compound, system, functional, remark, result
gaseous SeF4, name: selenium tetrafluoride, PBE0-D3(BJ)//ωB97X-D3(BJ), not checked against measurements, vertical IE 12.91 eV; adiabatic ionization energy (AIE) 12.25 eV; EA_vert 0.54 eV; vertical detachment energy of the anion 4.42 eV
gaseous Ta(OMe)2, name: dimethoxotantalum, B2GP-PLYP-D3(BJ)//ωB97X-D3(BJ), not checked against measurements; a ground state's spin is unsure, vertical IE 6.73 eV; adiabatic ionization energy (AIE) 6.56 eV
gaseous AuMe(NH3), name: ammine(methyl)gold, r²SCAN-D4//ωB97X-D3(BJ), not checked against measurements, vertical IE 8.48 eV; adiabatic ionization energy (AIE) 8.36 eV
gaseous WEtCl5, name: pentachloro(ethyl)tungsten, B2GP-PLYP-D3(BJ)//ωB97X-D3(BJ), not checked against measurements, vertical IE 9.84 eV; adiabatic ionization energy (rearranged cation) 7.42 eV; EA_vert 3.26 eV; adiabatic EA 3.57 eV; vertical detachment energy of the anion 3.74 eV
gaseous WF5(NEtMe), name: (ethylmethylamido)pentafluorotungsten, PBE0-D3(BJ)//ωB97X-D3(BJ), not checked against measurements, vertical IE 9.91 eV; EA_vert 2.09 eV; adiabatic EA 2.46 eV; vertical detachment energy of the anion 2.88 eV
gaseous W(CO)2(NH3), name: amminedicarbonyltungsten, B2GP-PLYP-D3(BJ)//ωB97X-D3(BJ), not checked against measurements, vertical IE 6.81 eV; adiabatic ionization energy (AIE) 6.59 eV; EA_vert 0.79 eV; adiabatic EA 0.98 eV; vertical detachment energy of the anion 1.08 eV
gaseous CoCl2Br, name: bromodichlorocobalt, ωB97M-V//ωB97X-D3(BJ), not checked against measurements, vertical IE 10.85 eV; adiabatic ionization energy (rearranged cation) 10.06 eV; adiabatic EA 4.64 eV
gaseous HfCl4(PMe3), name: tetrachloro(trimethylphosphine)hafnium, ωB97M-V//ωB97X-D3(BJ), not checked against measurements, vertical IE 9.51 eV; adiabatic ionization energy (AIE) 8.47 eV; EA_vert 0.46 eV; adiabatic EA 0.88 eV; vertical detachment energy of the anion 1.55 eV
gaseous FeOF, name: fluorooxoiron, CCSD(T)//ωB97X-D3(BJ), not checked against measurements; a ground state's spin is unsure, vertical IE 11.28 eV; EA_vert 2.15 eV; adiabatic EA 2.20 eV
gaseous MnH(CO)2, name: dicarbonylhydridomanganese, B2GP-PLYP-D3(BJ)//ωB97X-D3(BJ), not checked against measurements; a ground state's spin is unsure; spin-contaminated, vertical IE 6.89 eV; adiabatic ionization energy (AIE) 6.35 eV; EA_vert 0.63 eV; adiabatic EA 1.21 eV
gaseous BH(NH3), name: amminehydridoboron, r²SCAN-D4//ωB97X-D3(BJ), not checked against measurements; a ground state's spin is unsure, vertical IE 6.52 eV; adiabatic ionization energy (AIE) 6.16 eV
gaseous Hf(OMe)4(CO), name: carbonyltetramethoxohafnium, ωB97M-V//ωB97X-D3(BJ), not checked against measurements, vertical IE 9.55 eV; adiabatic ionization energy (AIE) 8.69 eV; adiabatic EA 0.33 eV; vertical detachment energy of the anion 1.71 eV
gaseous Y(iPr-fmd)2, "name: bis(N,N'-diisopropylformamidinato)yttrium", B2GP-PLYP-D3(BJ)//ωB97X-D3(BJ), not checked against measurements, vertical IE 4.36 eV; adiabatic ionization energy (AIE) 3.92 eV
gaseous MoHCl2, name: dichlorohydridomolybdenum, PBE0-D3(BJ)//ωB97X-D3(BJ), not checked against measurements, vertical IE 8.99 eV; adiabatic ionization energy (AIE) 8.77 eV; EA_vert 1.78 eV; adiabatic EA 2.40 eV; vertical detachment energy of the anion 2.88 eV
gaseous SO2H2, name: dihydridodioxosulfur, PBE0-D3(BJ)//ωB97X-D3(BJ), -, vertical IE 11.98 eV
gaseous SiH2I2, name: diiodosilane, ωB97M-V//ωB97X-D3(BJ), -, vertical IE 9.58 eV
gaseous Te(SiH3)Cl, name: chloro(silyl)tellurium, PBE0-D3(BJ)//ωB97X-D3(BJ), not checked against measurements, vertical IE 8.58 eV; adiabatic ionization energy (AIE) 8.39 eV; EA_vert 0.88 eV; adiabatic EA 1.91 eV; vertical detachment energy of the anion 3.01 eV
gaseous ZnCl(NEt2), name: chloro(diethylamido)zinc, ωB97M-V//ωB97X-D3(BJ), not checked against measurements, vertical IE 7.89 eV; adiabatic ionization energy (AIE) 7.68 eV; adiabatic EA 0.41 eV; vertical detachment energy of the anion 1.74 eV
gaseous SiHCl2, name: dichlorosilyl radical, B2GP-PLYP-D3(BJ)//ωB97X-D3(BJ), not checked against measurements, vertical IE 8.92 eV; EA_vert 1.36 eV; vertical detachment energy of the anion 2.99 eV
gaseous SiCl(OH)3, name: chlorotrihydroxysilane, B2GP-PLYP-D3(BJ)//ωB97X-D3(BJ), not checked against measurements, vertical IE 11.82 eV; adiabatic ionization energy (AIE) 10.99 eV
gaseous MoOS2, name: oxodisulfidomolybdenum, r²SCAN-D4//ωB97X-D3(BJ), not checked against measurements, vertical IE 9.21 eV; adiabatic ionization energy (rearranged cation) 8.52 eV; EA_vert 3.12 eV; adiabatic EA 3.44 eV; vertical detachment energy of the anion 3.83 eV
gaseous LiI, name: lithium iodide, B2GP-PLYP-D3(BJ)//ωB97X-D3(BJ), not checked against measurements, vertical IE 8.37 eV; adiabatic ionization energy (AIE) 8.16 eV; EA_vert 0.67 eV; adiabatic EA 0.74 eV; vertical detachment energy of the anion 0.76 eV
gaseous C2H3Cl, name: chloroethylene, PBE0-D3(BJ)//ωB97X-D3(BJ), -, vertical IE 9.94 eV; adiabatic ionization energy (AIE) 9.68 eV
gaseous MoCp(NH2), name: amido(cyclopentadienyl)molybdenum, B2GP-PLYP-D3(BJ)//ωB97X-D3(BJ), not checked against measurements, vertical IE 6.19 eV; adiabatic ionization energy (AIE) 6.02 eV